CdTe (F-43m) with Cu replacing 6.25% of the Cd atoms (9.0×10²⁰ cm⁻³), non-SOC calculation, ordered array of charge-neutral dopants, undoped r2SCAN+rVV10 cell parameters by DFT-r2SCAN (remark: not checked against measurements) -> mean energy of the Cu d level in the valence band (above the valence band edge) -0.49 eV, bottom of the Cu d level in the valence band (above the valence band edge) -0.72 eV, top of the Cu d level in the valence band (above the valence band edge) -0.27 eV, filling of the Cu d level in the valence band 100 %, share on Cu of the Cu d level in the valence band 34 %